DFT results

W-doped InGaZnO4 (R3m, 11.1% of Ga sites substituted, 1.4×10²¹ cm⁻³), crystalline, Ga and Zn in distinct layers, ordered neutral dopants, lattice constants fixed at pristine r2SCAN values, dopant site symmetry m, SOC neglected | LAK on r2SCAN geometries (remark: not checked against measurements; another form is close in energy, and other methods may prefer it) | mean energy of the second-lowest minority-spin W d level in the conduction band (above the valence band edge): 5.06 eV | bottom of the second-lowest minority-spin W d level in the conduction band (above the valence band edge): 4.96 eV | top of the second-lowest minority-spin W d level in the conduction band (above the valence band edge): 5.25 eV | filling of the second-lowest minority-spin W d level in the conduction band: 0.0 % | share on W of the second-lowest minority-spin W d level in the conduction band: 64 %
heavily tungsten-doped SnO2 (P42/mnm) with 2.08% tin-site substitution (5.7×10²⁰ cm⁻³), neutral dopants arranged periodically, fixed undoped r2SCAN cell, without spin-orbit interaction | TASK on r2SCAN geometries (remark: not checked against measurements; dopant states pin the Fermi level, so the carrier count is an estimate) | mean energy of the second-lowest minority-spin W d level in the conduction band (above the valence band edge): 4.64 eV | bottom of the second-lowest minority-spin W d level in the conduction band (above the valence band edge): 4.62 eV | top of the second-lowest minority-spin W d level in the conduction band (above the valence band edge): 4.67 eV | filling of the second-lowest minority-spin W d level in the conduction band: 0.0 % | share on W of the second-lowest minority-spin W d level in the conduction band: 75 %